DFT results

Crystal  Symmetry  Method  Electronic DOS in a window of about ±0.2 eV centered on the Fermi energy [states/eV per atom]  Spin polarization around the Fermi energy [%]  Largest atomic spin magnetic moment [Bohr magnetons]
Fe2Rh2Pt5  Fmmm  BEEF-vdW  0.993  -9.16  3.137